Calculated properties

| crystal | case | theory | remark | binding energy per atom against isolated adatoms (positive if bound) [eV] |
|---|---|---|---|---|
| 6-atom Rh cluster on β-Si3N4(10-10) with 4.5 NH2 and 4.5 NH per nm² | lowest-energy isomer identified, without surface reaction | PBEsol | the same calculation in r2SCAN+rVV10 missed its lab check; an atom lies within the surface; may include a change of the surface itself | 1.51 |